Crystal	Symmetry	Case	Functional	Result	experiment
Ba2ReO4	I4/mmm	-	HSE06	atomic volume 15.5 Å³/atom	-
Ba5Te3I4	C2/m	-	HSE06	calculated E_g^dir 3.13 eV	-
CsCuUTe3	Cmcm	-	r²SCAN+rVV10	maximum atomic magnetic moment μ_max 2.17 μ_B; saturation magnetisation μ_0M_s 0.00 T; energy of the lowest non-ferromagnetic order relative to the ferromagnetic state -6 meV per magnetic atom	-
Li9NSe3	Pm-3m	-	r2SCAN	mass density 2.81 g/cm^3; ΔE vs. competing phases 8 meV/atom; E_coh 3.16 eV per atom	-
Ni2PdCl6	P21/m	-	r²SCAN+rVV10	formation enthalpy -0.96 eV per atom	-
Eu2PH2	P-3m1	-	r2SCAN	mass density 5.74 g/cm^3; ΔE vs. competing phases 41 meV/atom; E_coh 3.40 eV per atom; density of states at the Fermi level 1.40 per eV per atom	-
LiMn2Ge	P4/mmm	-	r2SCAN	maximum spin polarization of the current over all directions 29 %; max. AM spin splitting 1.52 eV; average AM spin splitting 0.470 eV; E(lowest non-altermagnetic order) − E(lowest altermagnetic order) 129.2 meV per magnetic atom	-
Th3B2C3	P2/m	-	r2SCAN	mass density 9.66 g/cm^3; ΔE vs. competing phases 3 meV/atom; E_coh 7.17 eV per atom; density of states at the Fermi level 0.30 per eV per atom	density 9.94 g/cm³ (from unit cell)
KNi4Se3	P4/mmm	double counting: fixed, kelvin: 600	PBEsol+DMFT at 600 K with a fixed double counting	relative DMFT spectral weight of the magnetic ions at the poorer gap edge (taken as 0 for no gap or a gap set by a wide band) 0.0 %	-
Tl2MgO4	Fd-3m	-	HSE06	calculated E_g^dir 1.76 eV; mass density 8.51 g/cm^3	-
MnNi5CuAl	Immm	-	r2SCAN	mass density 8.15 g/cm^3; ΔE vs. competing phases 37 meV/atom; E_coh 4.51 eV per atom; density of states at the Fermi level 0.60 per eV per atom	-
K2NiS2	Immm	-	r²SCAN+rVV10	atomic volume 22.2 Å³/atom	-